Simulation summary

Ti6Fe5Ga [Immm, orthorhombic]
functional: r2SCAN
resistivity times mean free path along worst axis: 18.6 ×10⁻¹⁶ Ω m²
spin polarisation of current: 59 %

Ba3AuN [P21/m, monoclinic]
functional: r2SCAN+rVV10
resistivity times mean free path along worst axis: 95.9 ×10⁻¹⁶ Ω m²

RuRh [P-6m2, hexagonal]
functional: r2SCAN
resistivity times mean free path along worst axis: 5.24 ×10⁻¹⁶ Ω m²

Ca2Ni3IrSb4 [P-4m2, tetragonal]
functional: r2SCAN
resistivity times mean free path along worst axis: 27.7 ×10⁻¹⁶ Ω m²